LDA gives the (100) surface of Cu3Al (space group Pmmn) (6.4 Å film) (remark: doubtful: it includes the strain energy of another functional's geometry) a surface energy per unit area of 1.7 J m⁻².